Computed values

| crystal | system | method | remark | lattice thermal conductivity κ_L at 300 K including only the force-constant perturbation of the defect [W/(m·K)] |
|---|---|---|---|---|
| wurtzite aluminium nitride | W_Al, charge +2, 1 unpaired electron, no free-carrier scattering, 1e20 defects/cm³, averaged over directions | HSE06 (partly with r2SCAN force constants) + T-matrix and Boltzmann transport | the same calculation in r2SCAN missed its lab check on dopants that give free carriers; the defect's scattering is probably a little low; leaves out scattering by the defect's spin or reorientation; from a small supercell, whose images affect the defect strongly; the force constants are rough | 150 |